First-principles data

Within PBEsol ΔSCF on r2SCAN+rVV10 geometries, a C atom (bonded to 3 H and C; one of 2 alike) of intact adsorbed acetylacetone (enol) on bare (001) surface of monoclinic HfO2 (coverage 0.95 per nm²) (remark: not checked against measurements; the surface is metastable, as it has a lower form; at best metastable, as a reacted form is lower; a bond of the surface opens) is found to have a core-level C 1s binding-energy shift (relative to C bonded to 3 H and C in gaseous Hacac, a mean over 2 such atoms) of -0.94 eV.

Within PBEsol ΔSCF on r2SCAN+rVV10 geometries, a C atom (bonded to 3 H and C) of intact adsorbed (1,3-cyclohexadiene)(methylcyclopentadienyl)iridium on bare Ir(111) slab (coverage 0.98 per nm²) (remark: not checked against measurements; partly dissociated, with a bond stretched by over 18%) is found to have a core-level C 1s binding-energy shift (relative to C bonded to 3 H and C in gaseous Ir(MeCp)(chd), after adding the adsorbate-free surface's work function) of -0.76 eV.

Within PBEsol ΔSCF on r2SCAN+rVV10 geometries, a C atom (bonded to 3 H and C; 2.4 Å above the adsorbate-free surface's top heavy atom) of intact adsorbed acetylacetone (enol) on hydroxylated α-Al2O3(0001) surface with 5.1 terminal and 5.1 bridging OH groups per nm² (coverage 0.73 per nm²) (remark: not checked against measurements; a bond of the surface opens) is found to have a core-level C 1s binding-energy shift (relative to C bonded to 3 H and C in gaseous Hacac, 1.49 Å from its heavy neighbour) of 0.57 eV.

Within HSE06 ΔSCF on r2SCAN+rVV10 geometries, a C atom (in CH3; bonded to 3 H, and to Si of the surface) of reacted AlMe2Cl (split into CH3AlCl2 (with Cl from the slab, on Cl) and CH3 (on Si)) on α-cristobalite SiO2(101) surface with 4.9 Cl atoms per nm² (coverage 0.61 per nm²) (remark: not checked against measurements; other products may be lower) is found to have a core-level C 1s binding-energy shift (relative to C bonded to 3 H and Al in gaseous AlMe2Cl) of -0.22 eV.

A C atom (bonded to 3 Si at 1.80 to 1.85 Å; 1.6 Å from the defect's centre; 0.9 Å into the 4H-SiC from the interface at the C face (000-1) of 4H-SiC) at interstitial H (charge -1; 0.5 Å into the amorphous SiO2 from the interface at the C face (000-1) of 4H-SiC) in a stack of nitrogen-containing SiO2 on the ±(0001) surfaces of 4H-SiC was studied in r2SCAN ΔSCF on HSE06 geometries (remark: atoms' shifts narrowly missed their lab check; one small model of the interface; its carriers may lie in a trap of the stack's own; the H stays a proton, with its electrons on the stack's own atoms), where its core-level C 1s binding-energy shift (relative to the same atom without the defect) equals -3.73 eV.

A C atom (in CH3Al; bonded to 3 H and Al) of the adsorbed product of the step AlMe2* → AlMe* + Me* (earlier: AlMe3 monomer dissociates at its bond to Me) on clean wz-ZnO(10-10) surface (coverage 0.75 per nm²) was studied in HSE06 ΔSCF on r2SCAN+rVV10 geometries (remark: not checked against measurements; the product may have lower forms), where its core-level C 1s binding-energy shift (relative to C bonded to 3 H and Al in gaseous AlMe3) equals -0.62 eV.

A C atom (bonded to 2 H, C and Al, and to Zr of the surface) of intact adsorbed AlEt3 on bare (-111) surface of monoclinic ZrO2 (coverage 0.75 per nm²) was studied in r2SCAN ΔSCF on r2SCAN+rVV10 geometries (remark: not checked against measurements), where its core-level C 1s binding-energy shift (relative to C bonded to 2 H, C and Al in gaseous AlEt3) equals -0.77 eV, its initial-state part of the C 1s shift (relative to C bonded to 2 H, C and Al in gaseous AlEt3) equals 0.62 eV and its final-state (screening) part of the C 1s shift (relative to C bonded to 2 H, C and Al in gaseous AlEt3) equals -1.39 eV.

Within PBEsol ΔSCF on r2SCAN+rVV10 geometries, a C atom (in C4H12NSi; bonded to 2 H, N and C; one of 2 alike) of the adsorbed product of the step Si-H* + SiH2(NEt2)2 → Si-SiH2(NEt2)* + HNEt2 on H/Si0.5Ge0.5(100)-(2×1) with two H per dimer, one on each atom (coverage 0.82 per nm²) (remark: not checked against measurements; one random arrangement of the alloy; the product may have lower forms) is found to have a core-level C 1s binding-energy shift (relative to C bonded to 2 H, N and C in gaseous SiH2(NEt2)2) of -0.70 eV.

Within PBEsol ΔSCF on r2SCAN+rVV10 geometries, a C atom (bonded to 3 H and C) of intact adsorbed EtSH on bare Cu(100) (coverage 0.99 per nm²) (remark: not checked against measurements; the hole is probably overscreened in this small cell) is found to have a core-level C 1s binding-energy shift (relative to C bonded to 3 H and C in gaseous EtSH, after adding the adsorbate-free surface's work function) of -0.75 eV.

A C atom (in CH3AlCl; bonded to 3 H and Al) of the adsorbed product of the step O-H* + AlMe2Cl → O-AlMeCl* + CH4 on hydroxylated hexagonal La2O3(0001), with 10.0 OH per nm² (coverage 0.83 per nm²) was studied in r2SCAN ΔSCF on r2SCAN+rVV10 geometries (remark: not checked against measurements; one of several forms of this termination; the surface is metastable, as it has a lower form; the product may have lower forms; a little less sure, as it converged slowly), where its core-level C 1s binding-energy shift (relative to C bonded to 3 H and Al in gaseous AlMe2Cl) equals -2.36 eV and its final-state (screening) part of the C 1s shift (relative to C bonded to 3 H and Al in gaseous AlMe2Cl) equals -1.00 eV.

Within r2SCAN ΔSCF on r2SCAN+rVV10 geometries, a C atom (in C13H17HfO; bonded to H, 2 C and Hf; one of 8 alike) of reacted Hf(MeCp)2Me(OMe) (split into C13H17HfO (on O) and CH3 (on Cu)) on bare Cu2O (111) substrate (coverage 0.81 per nm²) (remark: not checked against measurements; another termination may be more stable; the surface is metastable, as it has a lower form; includes a rearrangement of the slab; other products may be lower) is found to have a core-level C 1s binding-energy shift (relative to C bonded to H, 2 C and Hf in gaseous Hf(MeCp)2Me(OMe), a mean over 8 such atoms) of 0.00 eV, an initial-state part of the C 1s shift (relative to C bonded to H, 2 C and Hf in gaseous Hf(MeCp)2Me(OMe), a mean over 8 such atoms) of 1.29 eV and a final-state (screening) part of the C 1s shift (relative to C bonded to H, 2 C and Hf in gaseous Hf(MeCp)2Me(OMe), a mean over 8 such atoms) of -1.29 eV.

Within r2SCAN ΔSCF on r2SCAN+rVV10 geometries, a C atom (in C12H10Co2O6; bonded to O and Co; one of 5 alike) of reacted dicobalt hexacarbonyl tert-butylacetylene (rearranged) on p(2×1)-O/Mo(110) (0.5 ML, threefold hollow) (coverage 0.55 per nm²) (remark: not checked against measurements; other products may be lower) is found to have a core-level C 1s binding-energy shift (relative to C bonded to O and Co in gaseous CCTBA, a mean over 6 such atoms, after adding the adsorbate-free surface's work function) of -1.43 eV, an initial-state part of the C 1s shift (relative to C bonded to O and Co in gaseous CCTBA, a mean over 6 such atoms, after adding the adsorbate-free surface's work function) of 0.66 eV and a final-state (screening) part of the C 1s shift (relative to C bonded to O and Co in gaseous CCTBA, a mean over 6 such atoms, after adding the adsorbate-free surface's work function) of -2.09 eV.

A C atom (in C2H5Zn; bonded to 3 H and C) of the adsorbed product of the step O-H* + ZnEt2 → O-ZnEt* + C2H6 on GaN(0001) with 75% OH and 25% H2O on the top-layer Ga sites (coverage 0.95 per nm²) was studied in r2SCAN ΔSCF on r2SCAN+rVV10 geometries (remark: not checked against measurements; the slab has an unscreened polarization field; the surface is metastable, as it has a lower form; the product may have lower forms), where its core-level C 1s binding-energy shift (relative to C bonded to 3 H and C in gaseous ZnEt2) equals -1.29 eV, its initial-state part of the C 1s shift (relative to C bonded to 3 H and C in gaseous ZnEt2) equals -0.38 eV and its final-state (screening) part of the C 1s shift (relative to C bonded to 3 H and C in gaseous ZnEt2) equals -0.91 eV.

Within HSE06 ΔSCF on r2SCAN+rVV10 geometries, a C atom (in C11H19O2Ti; bonded to 3 C and Ti; one of 5 alike) of the adsorbed product of the step O-Ti(C5Me5)(OMe)2* + H2O → O-Ti(C5Me5)(OH)(OMe)* + MeOH (earlier: Ti(C5Me5)(OMe)3 binds at O-H and loses OMe as MeOH) on TiO2(001) (anatase, hydroxylated, terminal OH at 4.7 nm⁻²) (coverage 0.78 per nm²) (remark: not checked against measurements; the real surface's full reconstruction is left out; the product may have lower forms) is found to have a core-level C 1s binding-energy shift (relative to C bonded to 3 C and Ti in gaseous Ti(C5Me5)(OMe)3) of 0.84 eV.

A C atom (in C9H15Pt; bonded to H, 2 C and Pt; one of 3 alike) of the adsorbed product of the step Pt(MeCp)Me3 → C9H15Pt* + H* (Pt(MeCp)Me3 dissociates at a C-H bond of the ring's methyl) on Pt(111), with a quarter layer of O in fcc hollows (2×2) (coverage 0.94 per nm²) was studied in PBEsol ΔSCF on r2SCAN+rVV10 geometries (remark: not checked against measurements; the program warned about the relaxation's electronic state; the product may have lower forms), where its core-level C 1s binding-energy shift (relative to C bonded to H, 2 C and Pt in gaseous Pt(MeCp)Me3, C-C 1.43 Å, C-Pt 2.33 Å, after adding the adsorbate-free surface's work function) equals 0.08 eV.

Within RPBE ΔSCF on r2SCAN+rVV10 geometries, a C atom (bonded to 3 H and Si; one of 3 alike) of intact adsorbed trimethyl(pyrrolidino)silane on bare W(110) slab (coverage 0.88 per nm²) (remark: not checked against measurements) is found to have a core-level C 1s binding-energy shift (relative to C bonded to 3 H and Si in gaseous SiMe3(NC4H8), after adding the adsorbate-free surface's work function) of -0.61 eV.

A C atom (bonded to 2 C and N; one of 2 alike) of intact adsorbed benzotriazole on bare C54-TiSi2(001) (coverage 0.64 per nm²) was studied in RPBE ΔSCF on r2SCAN+rVV10 geometries (remark: not checked against measurements; the thin slab distorts; the surface is metastable, as it has a lower form), where its core-level C 1s binding-energy shift (relative to C bonded to N and 2 C in gaseous benzotriazole, a mean over 2 such atoms, after adding the adsorbate-free surface's work function) equals -2.05 eV.

Within HSE06 ΔSCF on r2SCAN geometries, Si-site vanadium paired with a C self-interstitial in 4H-SiC (4H polytype, charge -1, on the Si site with 4 C at 1.88 to 1.89 Å and the C site with 4 Si at 1.89 Å, atom: C with 3 Si at 1.81 to 1.83 Å and 1 V at 2.01 Å, 2.0 Å from the defect) (remark: such values missed their lab check) is found to have a core-level C 1s binding-energy shift (relative to the same site in the perfect crystal) of -1.40 eV and a core-level C 1s binding-energy shift (relative to the mean over C's sites in the perfect crystal) of -1.43 eV.

Within RPBE ΔSCF on r2SCAN+rVV10 geometries, a C atom (bonded to H and 2 C, and to Ti of the surface; one of 2 alike) of intact adsorbed benzaldehyde on bare TiN (100) substrate (coverage 0.86 per nm²) (remark: not checked against measurements) is found to have a core-level C 1s binding-energy shift (relative to C bonded to H and 2 C in gaseous benzaldehyde, a mean over 2 such atoms, after adding the adsorbate-free surface's work function) of -3.86 eV.

A C atom (bonded to 3 H and Al) of intact adsorbed AlMe3 on (0001) surface of AlN with three fluorine atoms for every four outermost aluminum atoms (coverage 1.00 per nm²) was studied in PBEsol ΔSCF on r2SCAN+rVV10 geometries (remark: not checked against measurements; the slab has an unscreened polarization field; a bond of the surface opens), where its core-level C 1s binding-energy shift (relative to C bonded to 3 H and Al in gaseous AlMe3) equals -0.18 eV.

Within HSE06 ΔSCF on r2SCAN+rVV10 geometries, a C atom (bonded to H, N and C; C-N 1.34 Å, C-C 1.41 Å) of intact adsorbed pyrrole on bare (100)-oriented germanium surface with asymmetric dimers in a primitive (2×2) pattern (coverage 0.78 per nm²) (remark: not checked against measurements; less sure, as electrons probably drifted into a level that the hole pulls down) is found to have a core-level C 1s binding-energy shift (relative to C bonded to H, N and C in gaseous pyrrole) of -0.37 eV.

A C atom (in C4H11NSi; bonded to 3 H and C; 1.7 Å above the adsorbate-free surface's top heavy atom) of reacted SiH3(NEt2) (split into C4H11NSi (on O and Ru) and 2 × H (on Ru)) on Ru(0001), with a quarter layer of O in hcp hollows (2×2) (coverage 0.99 per nm²) was studied in RPBE ΔSCF on r2SCAN+rVV10 geometries (remark: not checked against measurements; other products may be lower), where its core-level C 1s binding-energy shift (relative to C bonded to 3 H and C in gaseous SiH3(NEt2), after adding the adsorbate-free surface's work function) equals -0.94 eV.

Within RPBE ΔSCF on r2SCAN+rVV10 geometries, a C atom (bonded to 3 H and C; one of 8 alike) of intact adsorbed Ti(OiPr)4 on clean NiSi(010) surface (indexed in Pnma with b as the shortest axis) (coverage 0.44 per nm²) (remark: not checked against measurements; the thin slab distorts; the surface is metastable, as it has a lower form; partly dissociated, with a bond stretched by over 18%) is found to have a core-level C 1s binding-energy shift (relative to C bonded to 3 H and C in gaseous Ti(OiPr)4, after adding the adsorbate-free surface's work function) of -0.23 eV.